zincospiroffite (Zn2Te3O8), CB electrons; HSE06 + SOC; Seebeck coefficient α for a doping density of 1e+18/cm³ at 900 K: -754 μV K⁻¹; Seebeck coefficient α for a doping density of 1e+19/cm³ at 900 K: -556 μV K⁻¹; Seebeck coefficient α for a doping density of 1e+20/cm³ at 900 K: -357 μV K⁻¹; Seebeck coefficient α for a doping density of 1e+21/cm³ at 900 K: -159 μV K⁻¹
intermetallic CaMg2Bi2 [P-3m1, trigonal], CB electrons; r²SCAN + SOC (remark: The undoped crystal's own electrons and holes change the coefficient by 10 μV/K or more up to 10¹⁸ per cm³ at 600 K and up to 10¹⁹ at 900 K, and the second set's often at heavier doping and lower temperature too. Those values hang on the gap, and on giving electrons and holes the same relaxation time. r2SCAN usually makes a gap too narrow. HSE06 gives these bands a gap of 0.51 eV); Seebeck coefficient α for a doping density of 1e+18/cm³ at 900 K: -136 μV K⁻¹; Seebeck coefficient α for a doping density of 1e+19/cm³ at 900 K: -398 μV K⁻¹; Seebeck coefficient α for a doping density of 1e+20/cm³ at 900 K: -277 μV K⁻¹; Seebeck coefficient α for a doping density of 1e+21/cm³ at 900 K: -106 μV K⁻¹
UO2(SeO3) [P2_1/m, monoclinic], CB electrons; HSE06 + SOC (remark: The electrons are so heavy that they may hop rather than move in bands, which the calculation assumes); Seebeck coefficient α for a doping density of 1e+18/cm³ at 900 K: -870 μV K⁻¹; Seebeck coefficient α for a doping density of 1e+19/cm³ at 900 K: -672 μV K⁻¹; Seebeck coefficient α for a doping density of 1e+20/cm³ at 900 K: -474 μV K⁻¹; Seebeck coefficient α for a doping density of 1e+21/cm³ at 900 K: -275 μV K⁻¹
Ga2Te2S [Imm2], electrons; HSE06 + SOC; Seebeck coefficient α for a doping density of 1e+18/cm³ at 900 K: -650 μV K⁻¹; Seebeck coefficient α for a doping density of 1e+19/cm³ at 900 K: -453 μV K⁻¹; Seebeck coefficient α for a doping density of 1e+20/cm³ at 900 K: -269 μV K⁻¹; Seebeck coefficient α for a doping density of 1e+21/cm³ at 900 K: -128 μV K⁻¹
Ga2Se5 (gallium selenide) [C2/m, monoclinic], mobile holes (h⁺); HSE06 + SOC; Seebeck coefficient α for a doping density of 1e+18/cm³ at 900 K: 701 μV K⁻¹; Seebeck coefficient α for a doping density of 1e+19/cm³ at 900 K: 503 μV K⁻¹; Seebeck coefficient α for a doping density of 1e+20/cm³ at 900 K: 308 μV K⁻¹; Seebeck coefficient α for a doping density of 1e+21/cm³ at 900 K: 132 μV K⁻¹
Sn3(PO4)F3 [R3, rhombohedral], CB electrons; HSE06 + SOC; Seebeck coefficient α for a doping density of 1e+18/cm³ at 900 K: -791 μV K⁻¹; Seebeck coefficient α for a doping density of 1e+19/cm³ at 900 K: -593 μV K⁻¹; Seebeck coefficient α for a doping density of 1e+20/cm³ at 900 K: -395 μV K⁻¹; Seebeck coefficient α for a doping density of 1e+21/cm³ at 900 K: -196 μV K⁻¹
SrGa2O4 (strontium gallium oxide) [P2_1/c, monoclinic], mobile holes (h⁺); r²SCAN + SOC (remark: The holes are so heavy that they may hop rather than move in bands, which the calculation assumes); Seebeck coefficient α for a doping density of 1e+18/cm³ at 900 K: 869 μV K⁻¹; Seebeck coefficient α for a doping density of 1e+19/cm³ at 900 K: 671 μV K⁻¹; Seebeck coefficient α for a doping density of 1e+20/cm³ at 900 K: 472 μV K⁻¹; Seebeck coefficient α for a doping density of 1e+21/cm³ at 900 K: 275 μV K⁻¹
Mg6Se5S [C2/m, monoclinic], mobile holes (h⁺); r²SCAN + SOC; Seebeck coefficient α for a doping density of 1e+18/cm³ at 900 K: 736 μV K⁻¹; Seebeck coefficient α for a doping density of 1e+19/cm³ at 900 K: 538 μV K⁻¹; Seebeck coefficient α for a doping density of 1e+20/cm³ at 900 K: 342 μV K⁻¹; Seebeck coefficient α for a doping density of 1e+21/cm³ at 900 K: 161 μV K⁻¹
PbGe4O9 [C2, monoclinic], mobile holes (h⁺); r²SCAN + SOC; Seebeck coefficient α for a doping density of 1e+18/cm³ at 900 K: 827 μV K⁻¹; Seebeck coefficient α for a doping density of 1e+19/cm³ at 900 K: 629 μV K⁻¹; Seebeck coefficient α for a doping density of 1e+20/cm³ at 900 K: 430 μV K⁻¹; Seebeck coefficient α for a doping density of 1e+21/cm³ at 900 K: 231 μV K⁻¹
BaAgNbS4 (barium silver niobium sulfide) [P2_1/m, monoclinic], mobile holes (h⁺); r²SCAN + SOC; Seebeck coefficient α for a doping density of 1e+18/cm³ at 900 K: 774 μV K⁻¹; Seebeck coefficient α for a doping density of 1e+19/cm³ at 900 K: 576 μV K⁻¹; Seebeck coefficient α for a doping density of 1e+20/cm³ at 900 K: 379 μV K⁻¹; Seebeck coefficient α for a doping density of 1e+21/cm³ at 900 K: 190 μV K⁻¹
SrAl2H2 [P-3m1], holes; HSE06 + SOC; Seebeck coefficient α for a doping density of 1e+18/cm³ at 900 K: -34 μV K⁻¹; Seebeck coefficient α for a doping density of 1e+19/cm³ at 900 K: -31 μV K⁻¹; Seebeck coefficient α for a doping density of 1e+20/cm³ at 900 K: 0 μV K⁻¹; Seebeck coefficient α for a doping density of 1e+21/cm³ at 900 K: 49 μV K⁻¹
KDyS2 [R-3m], electrons; r²SCAN + SOC; Seebeck coefficient α for a doping density of 1e+18/cm³ at 900 K: -681 μV K⁻¹; Seebeck coefficient α for a doping density of 1e+19/cm³ at 900 K: -483 μV K⁻¹; Seebeck coefficient α for a doping density of 1e+20/cm³ at 900 K: -288 μV K⁻¹; Seebeck coefficient α for a doping density of 1e+21/cm³ at 900 K: -119 μV K⁻¹
Ba2Ca(BO3)2 [C2/m], electrons; r²SCAN + SOC; Seebeck coefficient α for a doping density of 1e+18/cm³ at 900 K: -621 μV K⁻¹; Seebeck coefficient α for a doping density of 1e+19/cm³ at 900 K: -423 μV K⁻¹; Seebeck coefficient α for a doping density of 1e+20/cm³ at 900 K: -232 μV K⁻¹; Seebeck coefficient α for a doping density of 1e+21/cm³ at 900 K: -82 μV K⁻¹
RuSi2 (ruthenium silicide) [Cmce, orthorhombic], mobile holes (h⁺); r²SCAN + SOC (remark: The undoped crystal's own electrons and holes change the coefficient by 10 μV/K or more up to 10¹⁸ per cm³ at 900 K, and the second set's often at heavier doping and lower temperature too. Those values hang on the gap, and on giving electrons and holes the same relaxation time. HSE06 gives these bands a gap of 1.13 eV); Seebeck coefficient α for a doping density of 1e+18/cm³ at 900 K: 406 μV K⁻¹; Seebeck coefficient α for a doping density of 1e+19/cm³ at 900 K: 291 μV K⁻¹; Seebeck coefficient α for a doping density of 1e+20/cm³ at 900 K: 173 μV K⁻¹; Seebeck coefficient α for a doping density of 1e+21/cm³ at 900 K: 105 μV K⁻¹
Na3VO3S [R3c], electrons; HSE06 + SOC (remark: The electrons are so heavy that they may hop rather than move in bands, which the calculation assumes); Seebeck coefficient α for a doping density of 1e+18/cm³ at 900 K: -859 μV K⁻¹; Seebeck coefficient α for a doping density of 1e+19/cm³ at 900 K: -661 μV K⁻¹; Seebeck coefficient α for a doping density of 1e+20/cm³ at 900 K: -462 μV K⁻¹; Seebeck coefficient α for a doping density of 1e+21/cm³ at 900 K: -262 μV K⁻¹
Y2SnF8 (yttrium tin fluoride) [C2/m, monoclinic], CB electrons; HSE06 + SOC; Seebeck coefficient α for a doping density of 1e+18/cm³ at 900 K: -712 μV K⁻¹; Seebeck coefficient α for a doping density of 1e+19/cm³ at 900 K: -514 μV K⁻¹; Seebeck coefficient α for a doping density of 1e+20/cm³ at 900 K: -320 μV K⁻¹; Seebeck coefficient α for a doping density of 1e+21/cm³ at 900 K: -155 μV K⁻¹